Crystal; Space group; Theory; Bulk elastic modulus [GPa]
Hf2NbC3; P-3m1; PET-OMat-S (machine-learned potential); 246